Calculated properties

a mean-field microkinetic model on RPBE//rev-vdW-DF2 (worse than guessing on published processes) predicts that Mo₅Si₃-on-Mo₅Si₃(110) thermal ALD (Si-terminated starting surface, MoF₆ pulse then Si₃H₈ pulse) (doses: 10 Pa for 2 s then 100 Pa for 10 s, with 5 s purges) (remark: this model missed its lab check; some by-products' volatility is assumed; saturation is unsure, as dense layers rebuild the surface; no growth of Mo5Si3; that may be false, as this functional puts deposition too far uphill) has a net Mo growth per cycle (100 °C) of 0.00 atoms/nm², a net Si growth per cycle (100 °C) of 0.00 atoms/nm², a net Mo growth per cycle (200 °C) of 0.00 atoms/nm² and a net Si growth per cycle (200 °C) of 0.00 atoms/nm².

a mean-field microkinetic model on r2SCAN+rVV10//rev-vdW-DF2 (worse than guessing on published processes) gives thermal ALD of MoSi2 on Si-terminated hexagonal MoSi2(10-11) from Mo((CH3)3CN)2(N(CH3)2)2, then SiH2I2 (doses: 10 Pa for 2 s then 100 Pa for 10 s, with 5 s purges) (remark: this model missed its lab check; growth from the precursor alone may be false; the model has no sink for the precursor's carbon, so any that stays limits growth; saturation is unsure, as dense layers rebuild the surface; no growth of MoSi2, with solid Si3N4 favoured; that may be false, as this functional puts deposition too far uphill; not yet steady; a gap in growth may be false, as a full layer can jam in the model) a net Mo growth per cycle (300 °C) of 0.00 atoms/nm² and a net Si growth per cycle (300 °C) of 0.0086 atoms/nm².